DFT results

crystal  case  functional  remark  result
amorphous In-Ga-Zn oxide (In:Ga:Zn = 5:1:3)  O atom (bonded to 2 In and 1 Zn; 2.90 Å from the defect) at an O vacancy with one H 2.5 Å away (charge -1; as H on metal; the missing O was bonded to 2 In, 1 Ga and 1 Zn; the metals nearest to the vacant site are In at 1.8 Å, In at 1.9 Å, In at 2.7 Å, In at 3.3 Å and Ga at 3.6 Å)  DFT-r2SCAN  not checked against measurements; a learned potential made the glass; it may ionize in a larger cell; metals trap two of the electrons, and in HSE06 such forms are almost never as stable as charge +1; without the cell's charged background, about 0.2 eV higher per unit of positive charge; with the core hole its sign may differ  O 1s binding energy shift in the initial-state approximation, relative to the O mean in the pristine film -0.37 eV; initial-state chemical shift of the O 1s XPS binding energy from the same atom's defect-free value 0.39 eV
pristine anatase TiO2(001)  etch step *Ti + *OH + HBr(g) → *Ti-Br + H2O(g) (HBr turning OH into H2O; once the site has reacted with 1 HBr), periodic surface cell, 1.28 nm² in area  HSE06-D3(BJ)//r²SCAN+rVV10  not checked against measurements; the surface is metastable, as it has a lower form  E_rxn, isolated reactants to isolated products -0.32 eV
gas-phase dissociation MgCpPh⁻ → MgPh⁻ + Cp  -  ωB97M-V//ωB97X-D3(BJ)  not checked against measurements  reaction energy for dissociation at 0 K 2.48 eV
β-Si3N4(0001) with 6.0 NH2 and 6.0 NH per nm²  band of the C-O stretch of CO bonded to Ru (the lower in wavenumber of 2 such; one mode per cell) at the reacting site after the step Ru(chd)(CO)3 → Ru(chd)(CO)2* + CO (chd = 1,3-cyclohexadiene), 1.5 nm² cell  DFT-PBEsol  the product may have lower forms  average bond length for the stretching mode 1.172 Å